compound; space group; case; functional; calculated band gap [eV]
Nb3TaC3; Cmcm; -; HSEsol; 0.00
InSe₃Y; P3m1; -; HSE06+D3(BJ); 1.47
GaIn₅Sb₆; C2; -; HSE06; 0.30
LaRh2Si2; Fmmm; -; PBEsol+DMFT; 0.00
AsPdRh; -; (10-10)-oriented slab, about 11 Å thick (on the ordered crystal's own axes), with Cu for the outermost Pd; HISS; 0.00
Ni4ZnAl3; P4/mmm; -; HSE12; 0.00
LaMgNS; Pmc2₁; -; HSE06; 0.87
AgIn (10-10) surface; P6/mmm; 18.1 Å film; OFR2; 0.00
K2AgAuTe2; P-6m2; (11-20) surface, 7.0 Å film; HSE06; 2.23
MgPb₃S₄ (11-20) surface; R-3m; 10.1 Å film; PBEsol; 0.48
Sc4Rh2NiGa; R-3m; (10-10) surface, 6.5 Å film; HSEsol; 0.00
Sn3Ge5C2; Imm2; (100) surface, 7.7 Å film; HSE06; 0.00